formula; case; functional; remark; areal density of Ti(film)–Sr(electrode) contacts [per nm²]; shortest Ti(film)–Sr(electrode) distance [Å]; avg. contact length, film Ti to electrode Sr [Å]; areal density of Ba(film)–Sr(electrode) contacts [per nm²]; shortest Ba(film)–Sr(electrode) distance [Å]; avg. contact length, film Ba to electrode Sr [Å]
short-circuited oxide capacitor of tetragonal BaTiO3 (001) (P4mm) on SrRuO3(001) and under SrVO3(001), both electrodes with SrO termination; 17 cation planes thick, ending in TiO2, cubic perovskite SrRuO3 and cubic perovskite SrVO3 strained to fit the film, abrupt single-domain model, polarized away from the top interface, reached by spontaneous reversal from the opposite polarity, at the interface that the polarization points away from; r2SCAN+rVV10; not checked against measurements; 25.4; 3.41; 3.41; 6.4; 3.92; 3.92